DFT results

Mo(110) (clean surface), reaction Hf(NMe2)4 → C8H23HfN4* + H* (by C-H scission; Hf(NMe2)4 = tetrakis(dimethylamido)hafnium) at a full inhibitor layer of ethanol (bound by EtOH → C2H5O* + ½ H2; 5.9 per nm²), less one molecule per cell,, lateral cell area: 1.54 nm²
functional: r2SCAN+rVV10
remark: the reference layer relaxed to a lower form
Bader partial charge on the reacting Mo atom in the transition-state structure: 0.19 e
Bader partial charge on the reacting C atom in the transition-state structure: 0.24 e
Bader partial charge on the reacting H atom in the transition-state structure: -0.21 e